DFT results

Cl substituting for Cu at the coincidence interface of Al-terminated θ-CuAl2(001) with O-terminated α-quartz SiO2(0001), 1 solute per 1.08 nm², 3:5 surface unit cell match, twist angle 15°, SiO2 strain 3.5% and -0.4% by r²SCAN (remark: this method missed its lab check; an idealized interface, with no sites tried inside the SiO2; the partner has distorted; a lower structure may exist; the conductor would break within itself first; the fracture surfaces are metastable; the bare oxygen-rich face may have a lower form) => Rice-Wang strengthening energy per solute atom (positive = strengthening, negative = embrittling), solute remaining on the CuAl2 surface 0.13 eV, ΔW_sep/A, solute on the CuAl2 fracture surface 0.02 J/m^2
ruthenium at the Σ3 (112)[1-10] symmetric tilt grain boundary in fcc copper, on a Cu site at a distance of 2.5 Å from the grain boundary plane, 1 solute atom per 0.63 nm² of boundary by r²SCAN (remark: this method missed its lab check) => solute binding energy relative to a substitutional site in bulk Cu, negative if bound 0.09 eV